Calculated properties

[ωB97M(2)//PBE0-D3(BJ)] gas-phase reaction Si(CH2tBu)F3 → SiF3 + CH2tBu: bond dissociation enthalpy at 298 K = 416.2 kJ/mol